Simulation summary

compound & system & theory & remark & reactive adsorption energy from the gas (negative if exothermic) [eV] \\
\hline
SiCl$_{2}$ adsorbed on silicon (100)-(2×1) terminated with one Cl per dimer atom & coverage 0.85 per nm², reacted: SiCl3 (with Cl from the surface, on Si) & rev-vdW-DF2//r2SCAN+rVV10 & not checked against measurements; other products may be lower & -1.31 \\
MgCp2 adsorbed on dried amorphous SiO2, with strained, exposed Si and 1.4 free OH per nm² & coverage 0.69 per nm², reacted: split into MgC5H5 (on O) and C5H5 (on Si), 5 Mg-C bonds opened & ωB97M-V//r2SCAN+rVV10 & the same calculation in r2SCAN+rVV10 missed its lab check; one small patch, and a learned potential made the glass; the surface is metastable, as it has a lower form; other products may be lower & -2.44 \\